Compound; Space group; System; Method; Remark; Result
monoclinic ZrO2; P21/c; C on O's site next to Cl on O's site, charge -2, spin 1/2, on the O site with 4 Zr at a mean 2.21 Å and the O site with 3 Zr at a mean 2.09 Å, about C1 symmetry, nucleus: Zr with 7 O at 2.02 to 2.31 Å, 3.27 Å from the atom with the most spin; HSE06; not checked against measurements; "quadrupole coupling eQVzz/h of ⁹¹Zr -20.0 MHz; field-gradient asymmetry η 0.87"
HfZrO4; Pc; Ta on Hf's site, polar orthorhombic phase, Hf and Zr in alternate (001) planes, charge 0, spin 1/2, about C1 symmetry, nucleus: Zr with 7 O at 2.04 to 2.26 Å, 3.92 Å from the atom with the most spin; r²SCAN on HSE06 geometries; not checked against measurements; quadrupole coupling eQVzz/h of ⁹¹Zr 17.2 MHz